| crystal | case | theory | remark | net Bader charge on the Hf atom [e] | total Bader charge of the ligands [e] | outward displacement Δz of the hafnium atom [Å] | bond length from the Hf atom to its nearest bonded surface atom [Å] | Nb(Hf–surface), remaining |
|---|---|---|---|---|---|---|---|---|
| amorphous form of HfOF2 | top Hf atom (originally bonded to 6 F) carrying 1 acac (the surface has 1 F fewer), simulation cell with a 1.39 nm² cross-section parallel to the surface | r2SCAN+rVV10 | one site of one small amorphous model | 2.88 | -0.55 | 0.12 | 2.08 | 5 |